| Compound | Symmetry | Theory | Remark | Magnetization M [μ_B/atom] |
|---|---|---|---|---|
| ZnAl2Te4 | No. 3 | r²SCAN+rVV10 | - | 0.00 |
| Sr5C2Te | No. 8 | r²SCAN | - | 0.01 |
| ScVWO7 | No. 14 | r²SCAN | - | 0.00 |
| LiPt2H7 | No. 139 | r²SCAN | - | 0.00 |
| Zn3HfPN5 | No. 8 | r²SCAN+rVV10 | - | 0.00 |
| Lu2Mn3Si | No. 166 | r²SCAN | - | 0.00 |
| LiZrCo4 | No. 216 | r²SCAN | - | 0.87 |
| LaGa3O6 | No. 15 | r²SCAN | - | 0.00 |
| ZnNi4NbO8 | No. 160 | r²SCAN+U | - | 0.21 |
| Ti4MoNi3 | Cmcm | r²SCAN | the magnetic order is undecided | 0.06 |
| CrNb6O4 | No. 123 | PBEsol | the magnetic order is undecided | 0.17 |
| Sr5Ca2Hf7(BO3)14 | R-3 | PBE0 | - | 0.00 |